First-principles data

Al4PdRhSr2 (space group Amm2, #38) | DFT-r2SCAN | electric field gradient V_zz at Rh 8.38 ×10²¹ V/m² | (V_xx − V_yy)/V_zz at the Rh site 0.04 | electric field gradient V_zz at Pd 8.86 ×10²¹ V/m² | (V_xx − V_yy)/V_zz at the Pd site 0.27 | modulus of the palladium nuclear quadrupole coupling e²Qq/h 141 MHz | highest zero-field quadrupole resonance frequency of the Pd nuclei 41.8 MHz
La2Cu2Al (space group C2/c) | DFT-r2SCAN | Cu–Cu nearest-neighbor distance 2.59 angstrom | distance between the nearest copper and aluminum atoms 2.67 angstrom | distance between the nearest lanthanum and copper atoms 3.01 angstrom
Sc2ZrO (space group Cmmm) | DFT-r2SCAN | bulk modulus K 101 GPa
Mo2O3(PO4)2 (space group P21/m) | DFT-r2SCAN | distance between the nearest phosphorus and oxygen atoms 1.49 angstrom | distance between the nearest molybdenum and oxygen atoms 1.65 angstrom
Zn2Rh4ZrHf (space group P4/mmm, #123) | DFT-r2SCAN | n(Zn 3d) per atom summed over filled states 10 | E_F-referenced center of mass of the occupied Zn 3d partial DOS -7.34 eV
Mn9TaHf2 (space group R-3m, #166) | DFT-r2SCAN | theoretical electronic band gap E_g with SOC included 0.00 eV
Pt5LaSi3 (space group Cmcm, #63) | DFT-r2SCAN | formation energy from the elements -0.97 eV atom⁻¹
In2PbBaBr6 (space group R3, #146) | r²SCAN+rVV10 | in-plane electron effective mass m*_ab 1.8 m_e | m_e*[001] 0.50 m_e
GaCu2BiSe4 (space group I-42m, #121) | r²SCAN+rVV10 | in-plane electron effective mass m*_ab 0.43 m_e | m_e*[001] 1.6 m_e
TaNi6In (space group P4/mmm) | DFT-r2SCAN | n(In 5p) per atom summed over filled states 2.5 | E_F-referenced center of mass of the occupied In 5p partial DOS -4.19 eV
IrMnCaSi2 (space group I-4m2, #119) | r²SCAN + spin-orbit coupling | MCA constant 3.09 MJ/m³ | E_MCA 1.6 meV per magnetic atom | anisotropy field B_a 20 T | magnetic hardness parameter 5.19 | upper bound on (BH)_max 29 kJ/m³ | magnetization due to electron spin 0.38 T
LaRh2SbAs (space group P4/nmm) | DFT-r2SCAN | V/N 20.3 Å³/atom
clinopyroxene NaGe2VO6 | r²SCAN+U | effective mass of holes in a direction inclined at 5° to [10−1] 16 m_e | m*_h,b 27 m_e | effective mass of holes in a direction inclined at 28° to [101] 31 m_e
PbSCl (space group C2/m, #12) | r²SCAN+rVV10 | energy spacing of the two uppermost valence bands 0.56 eV
SnBi (space group Fmmm) | r²SCAN+rVV10 | theoretical electronic band gap E_g with SOC included 0.00 eV
WLaB4 (space group Pbam, #55) | DFT-r2SCAN | B–B nearest-neighbor distance 1.75 angstrom | distance between the nearest tungsten and boron atoms 2.41 angstrom | distance between the nearest lanthanum and boron atoms 2.79 angstrom